DFT results

HSE06-D3(BJ)//r2SCAN+rVV10 run on pristine monoclinic HfO₂(1̄11), reaction Hf* + SnCl4(g) → [1 Sn in Hf's place]* + HfCl4(g) at a top Hf atom (originally bonded to 6 O), 1.31 nm² slab cell (remark: not checked against measurements) finished: ΔE_rxn of the conversion = 1.96 eV
r2SCAN+rVV10 run on bare (111) facet of bixbyite-structured In₂O₃, reaction In* + WF6(g) → [1 W in In's place, with 3 F adsorbed]* + InF3(g) at a top In atom (originally bonded to 5 O), 1.78 nm² slab cell (remark: not checked against measurements) finished: ΔE_rxn of the conversion = -0.32 eV
RPBE//r2SCAN+rVV10 run on MgO(100) at zero adsorbate coverage, reaction Mg* + Al(CH3)3(g) → [1 Al in Mg's place, with 1 CH3 adsorbed]* + Mg(CH3)2(g) at a top Mg atom (originally bonded to 5 O), 1.41 nm² slab cell (remark: not checked against measurements) finished: ΔE_rxn of the conversion = 1.19 eV
HSE06-D3(BJ)//r2SCAN+rVV10 run on bare (0001) surface of α-Al₂O₃, reaction Al* + TiCl4(g) → [1 Ti in Al's place, with 1 Cl adsorbed]* + AlCl3(g) at a top Al atom (originally bonded to 3 O), 1.37 nm² slab cell (remark: not checked against measurements) finished: ΔE_rxn of the conversion = -0.90 eV
HSE06-D3(BJ)//r2SCAN+rVV10 run on Cu₂O(111) at zero adsorbate coverage, reaction Cu* + BF3(g) → [1 B in Cu's place, with 2 F adsorbed]* + CuF(g) at a top Cu atom (originally bonded to 1 O), 1.24 nm² slab cell (remark: not checked against measurements; a state may be metastable; another spin state is close in energy; its electronic state is in doubt; the new atom lies far from the old one's site) finished: ΔE_rxn of the conversion = 3.00 eV
rev-vdW-DF2//r2SCAN+rVV10 run on bare β-Ga2O3(010), reaction Ga* + SnCl4(g) → [1 Sn in Ga's place, with 1 Cl adsorbed]* + GaCl3(g) at a top Ga atom (originally bonded to 3 O), 1.37 nm² cell (remark: not checked against measurements; the surface is metastable, as it has a lower form) finished: ΔE_rxn of the conversion = -0.55 eV
r2SCAN+rVV10 run on clean (101) surface of anatase TiO₂, reaction Ti* + SiF4(g) → [1 Si in Ti's place]* + TiF4(g) at a top Ti atom (originally bonded to 5 O), 1.55 nm² slab cell (remark: not checked against measurements) finished: ΔE_rxn of the conversion = 1.32 eV
rev-vdW-DF2//r2SCAN+rVV10 run on bare (111) facet of bixbyite-structured Y₂O₃, reaction Y* + TaCl5(g) → [1 Ta in Y's place, with 2 Cl adsorbed]* + YCl3(g) at a top Y atom (originally bonded to 5 O), 1.94 nm² slab cell (remark: not checked against measurements) finished: ΔE_rxn of the conversion = -4.41 eV
ωB97M-V//r2SCAN+rVV10 run on bare monoclinic ZrO2(-111), reaction Zr* + 2 AlCl3(g) → [2 Al in Zr's place, with 2 Cl adsorbed]* + ZrCl4(g) at a top Zr atom (originally bonded to 6 O), 1.33 nm² cell (remark: not checked against measurements) finished: ΔE_rxn of the conversion = -3.21 eV
r2SCAN+rVV10 run on bare wurtzite ZnO(10-10), reaction Zn* + BCl3(g) → [1 B in Zn's place, with 1 Cl adsorbed]* + ZnCl2(g) at a top Zn atom (originally bonded to 3 O), 1.34 nm² cell (remark: not checked against measurements) finished: ΔE_rxn of the conversion = -2.87 eV
r2SCAN+rVV10 run on bare (110) surface of rutile SnO₂, reaction Sn* + 2 AlCl3(g) → [2 Al in Sn's place, with 2 Cl adsorbed]* + SnCl4(g) at a top Sn atom (originally bonded to 5 O), 1.29 nm² slab cell (remark: not checked against measurements; sensitive to the slab's thickness; the new atom lies far from the old one's site) finished: ΔE_rxn of the conversion = -4.68 eV